First-principles data

crystal  symmetry  method  mean distance from the Bi site to its 4 nearest neighbours [Å]
monoclinic Bi2 Cd2 Ge1 P2 Sn1  C2, #5  r²SCAN  2.846
monoclinic Al4 Bi4 Ga3 In3 P6  Cm, #8  r²SCAN  2.712
BiInO3  P2/m  PBEsol  2.230
monoclinic Al5 Bi2 Ga1 P1 Sb3  Cm, #8  r²SCAN  2.719